Simulation summary

According to DFT-LDA, ordered LaGa0.5Al0.5O3(100) (#87) (10.8-Å-thick slab) has an ionisation energy of 6.51 eV. According to GGA-PBE, a sheet of HfSe2 has an ionisation energy of 5.57 eV. At the HSE06@PBE level, ordered In0.2Ga0.8P(100) (#44) (7.9-Å-thick slab) shows an ionisation energy of 5.78 eV. At the HSE level, a sheet of BiSbSeTe2 (R3m) (1 layer) (remark: doubtful) shows an ionisation energy of 5.85 eV. According to rSCAN, a sheet of ZrSSe (P3m1) (3 layers) (remark: doubtful) has an ionisation energy of 6.06 eV. At the HSE06@PBE level, the (10-10) surface of 4H-ZnSe (P63mc) (10.3 Å film) shows an ionisation energy of 6.24 eV. When ZnSe (F-43m) is measured, the ionisation energy is 6.7 eV (approximate). According to GGA-PBE, the (100) surface of Cs2S3 (dicesium trisulfide) (#36) (11.7-Å-thick slab) has an ionisation energy of 4.19 eV. According to PBEsol+D3(BJ), a 2D slab of FH3O (#62) (2L) has an ionisation energy of 8.90 eV. According to optB88-vdW, a 2D slab of ordered W0.5Mo0.5Se1.5Te0.5 (#31) (2L) (remark: doubtful) has an ionisation energy of 5.46 eV. At the rev-vdW-DF2 level, a sheet of Sb2Se2Te (R3m) (2 layers) (remark: doubtful) shows an ionisation energy of 5.68 eV. At the PBEsol+D3(BJ) level, oxygen-site phosphorus (P_O) in a sheet of SnO2 (tin(IV) oxide) (7.14% P-doped) (remark: doubtful) shows an ionisation energy of 6.94 eV. According to RPBE+D3, the (10-10) surface of wurtzite GaN (P63mc) (11.2 Å film) has an ionisation energy of 5.49 eV. Experiment gives GaN (P63mc) an ionisation energy of 7.5 eV (p-type; sum of electron affinity and band gap). According to DFT-LDA, CCsNS(100) (#62) (15.9-Å-thick slab) has an ionisation energy of 5.73 eV. According to GGA-PBE, a sheet of Hf3S3Te2Se has an ionisation energy of 5.01 eV. At the GGA-PBEsol level, CuIInP(11-20) (#160) (10.3-Å-thick slab) shows an ionisation energy of 4.72 eV. At the LAK level, HgPbS2(11-20) (#160) (6.1-Å-thick slab) shows an ionisation energy of 5.56 eV.